Calculated properties

BaInP [P4/nmm, #129], neutral vacancy on the Ba sublattice, relative to the pure elements, supercell of 24 atoms by hybrid DFT (HSE06) (remark: doubtful: it includes the strain energy of another functional's geometry) -> formation enthalpy 5.40 eV
calcium metatantalate [C2/m, #12], neutral vacancy on the Ca sublattice, relative to the pure elements, supercell of 36 atoms by DFT (r2SCAN) -> formation enthalpy 12.04 eV
MgPtAl [Pnma], neutral Mg vacancy, 24-atom cell, from the pure elements by hybrid DFT (HSE06) (remark: doubtful: it includes the strain energy of another functional's geometry) -> formation enthalpy 2.34 eV
Ca3Mg7In4 [P-1], neutral H interstitial, 28-atom cell, from the pure elements by TM (remark: doubtful: it includes the strain energy of another functional's geometry) -> formation enthalpy 0.05 eV
Pd4Cu3In2 [C2/m, #12], neutral Cu on the Pd site (next to 6 Cu, 3 In and 3 Pd), relative to the pure elements, supercell of 36 atoms by DFT-PBEsol -> formation enthalpy 0.63 eV
Ti4Fe3Pd [P4/mmm], neutral Fe vacancy (site 3 of 3), 32-atom cell, from the pure elements by DFT (LDA) (remark: doubtful: it includes the strain energy of another functional's geometry) -> formation enthalpy 1.73 eV
Sr3Ga8 [P-1, #2], neutral vacancy on the Ga sublattice (site 2 of 4), 44-atom supercell, Ga-rich conditions by r2SCAN+SOC (remark: doubtful: it includes the strain energy of another functional's geometry) -> formation enthalpy 1.99 eV
RbAsO2 [Pbcm], neutral Li interstitial, 32-atom cell, from the pure elements by DFT-PBEsol -> formation enthalpy 0.89 eV
CaMg3Bi3 [R-3, #148], neutral vacancy on the Mg sublattice, relative to the pure elements, supercell of 28 atoms by hybrid DFT (HSE06) (remark: doubtful: it includes the strain energy of another functional's geometry) -> formation enthalpy 1.06 eV
MgMn2P2O8F2 [P1, #1], neutral vacancy on the F sublattice (next to 2 Mn), relative to the pure elements, supercell of 30 atoms by DFT (LDA) (remark: doubtful: it includes the strain energy of another functional's geometry) -> formation enthalpy 3.91 eV
Sc2IrInO8 [Cmmm, #65], neutral Ir on the Sc site, relative to the pure elements, supercell of 24 atoms by r2SCAN+rVV10 -> formation enthalpy 6.32 eV
Y2InAlN4 [Pm], neutral Y vacancy (site 1 of 2), 32-atom cell, from the pure elements by mBEEF (remark: doubtful: it includes the strain energy of another functional's geometry) -> formation enthalpy 9.43 eV
Al3N2P [Cm, #8], neutral vacancy on the N sublattice (site 1 of 4), relative to the pure elements, supercell of 36 atoms by PBEsol+D3 (remark: doubtful: it includes the strain energy of another functional's geometry) -> formation enthalpy 4.47 eV
Hf4Ir3Zn [I4/mmm, #139], neutral interstitial B atom, relative to the pure elements, supercell of 32 atoms by MACE-MPA-0 (machine-learned potential) -> formation enthalpy -0.25 eV
K2PbZrSe4 [P2/m, #10], neutral Se interstitial, relative to the pure elements, supercell of 32 atoms by DFT-PBEsol -> formation enthalpy 1.09 eV
IrPd2Te6 [P-31m, #162], neutral vacancy on the Pd sublattice, relative to the pure elements, supercell of 27 atoms by PET-MAD-S 1.6 (machine-learned potential) -> formation enthalpy 1.29 eV